Calculated properties

Mg6SSe5(131) surface [C2/m], top layer Mg6SSe5, then Mg6SSe5 / r²SCAN / outward relaxation of surface Mg atoms relative to the slab center -0.14 Å / outward relaxation of surface Se atoms relative to the slab center 0.11 Å / outward relaxation of surface S atoms relative to the slab center -0.04 Å
NiAs-type CrSb(10-11) surface, top layer half a layer of Cr, then Sb / r²SCAN / surface energy γ 1.11 J/m2